Calculated properties

Compound & Space group & System & Method & Remark & Result \\
\hline
Ba$_{2}$Ge$_{3}$SiO$_{10}$ & Pc & - & derived from a search for surface states (r2SCAN) & - & semi-local surface gap normalised to the bulk value, E$_{g}$,surf/E$_{g}$,bulk 95 % \\
MgTi$_{3}$N$_{4}$ & Pm-3m & - & OFR2 & - & volume per atom 9.4 Å³/atom \\
Rb$_{17}$BaMg$_{9}$OF$_{35}$ & I4mm & - & HSE06 & - & calculated band-gap energy (incl. SOC) 5.07 eV \\
Mg$_{2}$Ti$_{6}$C$_{7}$ & Fm-3m & - & r²SCAN & - & density ρ 4.16 g/cm3; formation energy ΔE$_{cp}$ relative to the most competing phases 524 meV per atom; atomization energy per atom 5.92 eV/atom; total DOS at the Fermi energy 0.52 per eV per atom \\
La$_{32}$BTe$_{23}$ & I-4 & - & r2SCAN+rVV10 & - & shear modulus 31 GPa; Young's modulus E 81 GPa \\
KGa$_{2}$Mo$_{6}$N$_{9}$ & P-6c2 & He interstitial defect (He$_{\mathrm{i}}$) & r²SCAN & - & binding energy (BE) of one additional He atom -0.12 eV; effective volume of one added helium atom 0.7 Å³; change in total magnetization of the cell upon insertion of one He atom 0.00 μ_B \\
Ca$_{4}$La$_{6}$IrPd$_{39}$Al$_{10}$ & Pmmm & - & r²SCAN & the magnetic order is undecided & net spin moment 0.01 μB/atom \\
Pt14CuGe & R3m & - & PBEsol & - & volume per atom 14.8 Å³/atom \\
Be$_{4}$Al$_{6}$O$_{12}$S & I-43m & - & TDDFT on the F centre (PBE0, in an embedded cluster) & - & mean F-center absorption energy (TDDFT) 2.81 eV; TD-DFT energy of the lowest component of the F-centre absorption band 2.81 eV; TD-DFT splitting of the F-centre absorption band 0.00 eV \\
Li$_{10}$Mg$_{4}$O$_{9}$ (301) surface & P4$_{2}$/nmc & - & r²SCAN & on (301), nearest to Li and O & energy barrier for dissociating gaseous H$_{2}$ on the surface (r²SCAN) 0.25 eV; activation barrier E$_{a}$ for H$_{2}$(ads) dissociation calculated with the r2SCAN functional 0.33 eV; r2SCAN TS energy for H$_{2}$ dissociation relative to the gas-phase molecule and clean surface 0.25 eV \\
ScZr$_{2}$N$_{2}$ (01-18) surface & R-3m & - & r²SCAN & - & vacuum work function 3.04 eV \\
Ta$_{2}$HgC & P-3m1 & - & PBEsol & - & bulk modulus B$_{0}$ 192 GPa \\
Cu$_{16}$ZnGa$_{6}$ZrB$_{8}$S$_{32}$ & P1 & - & r2SCANh & - & calculated energy gap 1.33 eV \\
Co$_{5}$Ni$_{2}$Pt$_{5}$ & P4/mmm & - & r²SCAN & - & volume per atom 12.9 Å³/atom \\
Th$_{2}$BCl$_{2}$ & R-3m & - & r2SCAN+rVV10 & - & formation enthalpy -1.51 eV/atom \\
LaPt$_{3}$Au$_{2}$ (10-11) surface & R3m & - & r²SCAN & - & surface energy 1.32 J/m^2 \\
Hf$_{3}$AlC$_{2}$ & R-3m & - & r²SCAN & - & formation enthalpy -0.89 eV/atom \\
Rh$_{5}$Pt$_{2}$ & R-3m & - & r²SCAN & - & bulk modulus B$_{0}$ 279 GPa \\
CsKYSc$_{8}$Zr$_{5}$N$_{16}$ (001) surface & P2/m & - & r²SCAN & - & surface energy 0.27 J/m^2 \\
Ta$_{6}$Ni$_{16}$Ge$_{3}$Si$_{4}$ & I4/mmm & C interstitial defect (C$_{\mathrm{i}}$) & r²SCAN & - & binding energy (BE) of one additional C atom 2.31 eV; effective volume of one added carbon atom 1.0 Å³; change in total magnetization of the cell upon insertion of one C atom 0.95 μ_B \\
PbMg$_{4}$Zn$_{14}$Sn$_{3}$Te$_{2}$O$_{32}$ & C2 & Li on the Zn site (Li$_{\mathrm{Zn}}$) & the study of a defect (r2SCAN, against HSE06's band edges, with one trapped carrier's self-interaction removed) & - & dopant formation energy ΔE$_{f}$ at E$_{F}$ = E$_{VBM}$ + E$_{g}$/2 0.56 eV \\
LaNi$_{5}$ (21-31) surface & P6/mmm & - & LDA & - & surface energy 2.19 J/m^2 \\
DyIn₃O₆ & I2₁2₁2₁, no. 24 & - & r²SCAN & - & volume per atom 13.6 Å³/atom \\
Cs$_{2}$Sr$_{2}$Nb$_{3}$O$_{10}$ & I4/mmm & - & r2SCAN+rVV10 & - & density ρ 5.70 g/cm3; formation energy ΔE$_{cp}$ relative to the most competing phases -21 meV per atom; atomization energy per atom 6.19 eV/atom; total DOS at the Fermi energy 0.10 per eV per atom \\
triplite-type Cd$_{2}$(PO$_{4}$)F & - & - & HSE06 & - & calculated minimum vertical gap between the valence and conduction bands 4.48 eV; calculated band-gap energy (incl. SOC) 4.27 eV; density ρ 5.27 g/cm3; formation energy ΔE$_{cp}$ relative to the most competing phases -45 meV per atom \\
In$_{2}$Ga$_{13}$SbO$_{24}$ & P1 & - & r2SCANh & - & formation enthalpy -1.98 eV/atom \\
YMoO$_{3}$ & Pnma & - & r2SCAN+U+rVV10 & - & largest atomic magnetic moment 1.66 μ_B; saturation magnetisation μ_0M_s 0.00 T; energy of the lowest non-ferromagnetic order relative to the ferromagnetic state -64 meV per magnetic atom \\
AgGa$_{6}$Br$_{6}$Cl$_{5}$ & P1 & - & r2SCAN, without spin-orbit coupling, over all directions & - & electron effective mass m* 0.64 m_0 \\
LiSiSe2 & P2/m & - & r²SCAN & - & density ρ 3.59 g/cm3; formation energy ΔE$_{cp}$ relative to the most competing phases 8 meV per atom; atomization energy per atom 3.69 eV/atom \\
Gd8RhTa7O32 & P1 & - & r²SCAN & - & density ρ 8.50 g/cm3; formation energy ΔE$_{cp}$ relative to the most competing phases 74 meV per atom; atomization energy per atom 7.10 eV/atom \\
TiGe$_{3}$O$_{8}$ & P3$_{1}$21 & - & HSE06 & - & volume per atom 15.2 Å³/atom \\
PbSe2O5 & P21/c & - & r2SCAN+rVV10 & - & calculated energy gap 3.54 eV \\